NbGeSiP4 [R3m, No. 160] by r²SCAN+D4 -> cell volume per atom 19.7 Å³ per atom
Ga3Al7Se15 (gallium aluminum selenide) [Cc, No. 9] by r2SCAN meta-GGA -> formation enthalpy -0.91 eV per atom
Ca3MgGeN4 [Pnna] by TASK -> excess of the minimum direct energy gap over E_g (DFT, TASK functional) 0.00 eV
PtGaIrTeS2 [P2_1, No. 4] by HSE06 hybrid DFT -> cell volume per atom 17.7 Å³ per atom
AgGaGeSiAs4 [I-4, No. 82] by r2SCAN meta-GGA -> magnetization M 0.00 μ_B/atom
Sb3O3(BO3) [P-1] by HSE06 hybrid DFT -> cell volume per atom 21.0 Å³ per atom
Ca7Pb6La2Ge6Si3O34 [Pm] by r2SCAN meta-GGA -> cell volume per atom 15.2 Å³ per atom
CrGeRuO6 [P42nm] by r²SCAN+U -> mass per unit volume 5.96 g/cm3, energy above the lowest-energy combination of other phases 15 meV/atom
Ti6HgB8C [R3m, No. 160] by r2SCAN meta-GGA -> mass per unit volume 6.07 g/cm3, energy above the lowest-energy combination of other phases 40 meV/atom, cohesive energy 6.32 eV per atom, D(E_F) 0.14 per eV per atom
Cd4TeSe3 [P-43m, No. 215] by r²SCAN+rVV10 -> formation enthalpy -0.66 eV per atom
Ag3Cd3Ga11Te20 (silver cadmium gallium telluride) [R3, No. 146] by r²SCAN+rVV10 -> shear modulus μ 16 GPa, modulus of elasticity in tension 40 GPa
Cu3Se4 (copper selenide) [R-3m, No. 166] by r²SCAN, from the Fermi surface -> ⟨ω_p⟩ (r2SCAN) 3.20 eV